Compound	Case	Theory	Remark	Result
clean NiSi(010) (Pnma setting, b the shortest axis)	reaction MoO2Cl2 → MoO2Cl* + Cl*, 10 Pa gas pressure, 1.13 nm² cell	transition-state theory on rev-vdW-DF2//r2SCAN+rVV10	this method missed its lab check on sticking probabilities; a higher saddle may lie on the way; its electronic state is in doubt; the path was followed in a higher electronic state; the saddle may be that of another motion; the slab has a lower form	log10 of the reverse rate constant in s⁻¹ (250 °C) -1.1
amorphous WO3 with 4.1 OH per nm² (a model of tungsten's native oxide)	H2 adsorbed on a full inhibitor layer of trimethoxy(propyl)silane (bound by Si(nPr)(OMe)3 + H* → SiC5H13O2* + CH4O; 2.0 per nm²), 1.46 nm² cell	r2SCAN+rVV10	one patch of a glass that a learned potential made	shortest distance from the molecule's H to the surface's H 2.52 Å; net Bader charge of the adsorbed molecule 0.00 e
bare TiN(100)	reaction [C2H6N]* + RuCpEt(CO)2 → [C2H6N]Ru(C5H5)Et(CO)* + CO (RuCpEt(CO)2 = dicarbonyl(cyclopentadienyl)(ethyl)ruthenium) at a full inhibitor layer of bis(dimethylamino)dimethylsilane (bound by SiMe2(NMe2)2 → SiC4H12N* + C2H6N*; 1.1 per nm²), less one molecule per cell,, 1.78 nm² cell	optB88-vdW//r2SCAN+rVV10	not checked against measurements	reaction energy (from the separated reactants to the adsorbed products) 0.99 eV; reaction energy (from the separated reactants to the separated products) 0.92 eV
a-SiO2 slab with 4.1 surface OH per nm²	bis(ethylcyclopentadienyl)ruthenium adsorbed on a full inhibitor layer of benzoic acid (bound by PhCOOH + OH* → C7H5O2* + H2O; 3.4 per nm²), 1.45 nm² periodic slab model	transition-state theory on optB88-vdW//r2SCAN+rVV10	not checked against measurements; one patch of a glass that a learned potential made; the slab has a lower form; with estimated vibrations	Arrhenius activation energy of molecular desorption (250 °C) 0.98 eV; log10 of the rate constant of molecular desorption in s⁻¹ (150 °C) 6.5; log10 of the rate constant of molecular desorption in s⁻¹ (250 °C) 8.8; log10 of the rate constant of molecular desorption in s⁻¹ (350 °C) 10.3
pristine Cu(100) against a methylated amorphous SiO2 model of SiOCH bearing 2.8 Si-CH3 and 1.4 OH groups per nm²	initial uptake of bis(ethylcyclopentadienyl)ruthenium with no inhibitor, precursor pressure of 10 Pa	transition-state theory on rev-vdW-DF2//r2SCAN+rVV10 (no better than guessing on published processes)	this method missed its lab check on sticking probabilities; first steps on ideal surfaces, not a film's selectivity; one patch of a glass that a learned potential made; the slab may have a lower form; this approach missed its lab check on selectivity; uptake on Cu(100) may be too high; uptake on SiOCH may be too high	log10 of the uptake rate on Cu(100) over that on SiOCH (250 °C) 11.5; log10 of the uptake rate on Cu(100) over that on SiOCH (350 °C) 9.0
hydroxylated monoclinic ZrO2(-111), with 4.5 bridging OH per nm²	reaction MoCl5 → MoCl4* + Cl* at a full inhibitor layer of ethanol (bound by EtOH + OH* → C2H5O* + H2O; 4.5 per nm²), less one molecule per cell,, 1.33 nm² cell	rev-vdW-DF2//r2SCAN+rVV10	not checked against measurements; in the adsorbed product the ligand only bridges to the surface; other bonds change too	reaction energy (from the separated reactants to the adsorbed products) -2.37 eV
bare Pt(111)	reaction MoO2(acac)2 → MoO2(acac)* + acac* (MoO2(acac)2 = bis(acetylacetonato)dioxomolybdenum), 1.67 nm² cell, gas at 10 Pa	transition-state theory on rev-vdW-DF2//r2SCAN+rVV10	this method missed its lab check on sticking probabilities; a lower path may exist; a structure isn't fully relaxed; its electronic state is in doubt; the product can fall back, so it assumes a further step that takes 1 s; the saddle covers only part of the step; with estimated vibrations	log10 of the net rate per site in s⁻¹, ignoring competing reactions (150 °C) -1.7; log10 of the net rate per site in s⁻¹, ignoring competing reactions (250 °C) -2.2; log10 of the net rate per site in s⁻¹, ignoring competing reactions (350 °C) -4.7; log10 of the net rate per site in s⁻¹, ignoring competing reactions (450 °C) -6.4
W(110) (clean surface)	reaction HfCpCl3 → Hf(C5H5)Cl2* + Cl* (HfCpCl3 = trichloro(cyclopentadienyl)hafnium) at a full inhibitor layer of butanethiol (bound by BuSH → C4H9S* + ½ H2; 6.1 per nm²), less one molecule per cell,, 1.48 nm² periodic slab model	r2SCAN+rVV10	not checked against measurements; from a constrained structure, not a true saddle; the inhibitors move aside, over an unknown barrier; the reference layer relaxed to a lower form; the top may be a constrained point on the way into the layer	transition-state energy (relative to the separated reactants) 1.32 eV